DFT results

compound, space group, case, functional, remark, result
aqueous Ge-O scission with HCl as the etching species (Ge(OGeH3)(OH)2-OGeH3 cluster for GeO2), -, "3 more waters included explicitly, 1 mol dm⁻³ etchant with its components already associated, proceeds associatively", PBE0-D3(BJ)/SMD//B3LYP-D4, this method missed its lab check, Δ‡G at 25 °C (greatest increase from the reactants or any preceding local minimum) 25.8 kJ mol⁻¹; decadic logarithm of the Eyring–Polanyi rate per bond in s⁻¹ at 25 °C with the pre-formed etchant complex at 1 mol dm⁻³ 8.3
CrB-type HfAl, Cmcm, "(001) top surface, current in that plane and perpendicular to [100], single crystal with fully diffuse surfaces", r2SCAN + a Boltzmann size-effect model, not checked against measurements; its bulk resistivity comes from a calculation that missed its lab check, 295 K resistivity of a 5 nm-thick film 63.5 μΩ cm; 295 K resistivity of a 10 nm-thick film 53.3 μΩ cm; 295 K resistivity of a 20 nm-thick film 48.3 μΩ cm
reaction [FeF(H2O)5]²⁺(aq) + F⁻(aq) ⇌ [FeF2(H2O)4]⁺(aq) + H2O, -, -, PBE0-D3(BJ)/SMD//B3LYP-D4 with no outer waters, the same calculation in ωB97M-V/SMD missed its lab check; the method's mean absolute error on like measurements is 8.8 log units, log K for binding at 25 °C 22.7
180° wall between polar domains on the (10-10) plane of wurtzite Ga0.833Y0.167N, -, "IDB* boundary (zigzag), random-alloy model with 216 sites, one configuration only", r2SCAN on r2SCAN+rVV10 geometries, not checked against measurements, "domain wall energy 230 mJ/m²; mean domain-wall motion barrier (rigid planar wall, one step) 463 mJ/m²"